DFT results

AgZnInTe3(101) surface (space group #20) / r2SCAN / specific surface energy 0.29 J/m^2
Ag2BeSnTe4 (space group #121), interstitial phosphorus / r2SCAN+rVV10 / binding energy Eb of one inserted P atom -1.51 eV / volume occupied by a single inserted P atom 20.9 Å³ / change in the cell's net magnetic moment due to a single phosphorus interstitial 0.91 μ_B
BiInO2 (space group #166) / r2SCAN+rVV10 / density 8.89 g/cm3 / energy above the lowest-energy combination of other phases 60 meV per atom / cohesive energy 4.14 eV per atom / DOS at the Fermi level 0.13 per eV per atom
LiGaSe2 (space group Pna21), neutral Ga vacancy, Ga-rich / r2SCAN / ΔEf 4.55 eV
LaGa2Al2 (space group I4/mmm) / r2SCAN / elastic shear modulus 38 GPa / modulus of elasticity in tension 99 GPa
Cd11Zn4TaTe16 (space group #8) / r2SCAN+rVV10 / incompressibility 44 GPa
Cr23C6-type Fe23B6 (space group Fm-3m) / r2SCAN / elongation of the Wulff polyhedron 1 / flatness of the equilibrium crystal habit 1 / mean specific surface energy of the Wulff polyhedron 2.53 J/m^2 / formation energy of a 5 nm nanoparticle 0.086 eV per atom / sphericity Ψ of the equilibrium particle shape 0.97
Ta3Ga2N(221) surface (space group #213) / r2SCAN / specific surface energy 1.97 J/m^2